Hf3PtS8 [P2/m] by GLLB-SC → mean electron effective mass 0.79 m_e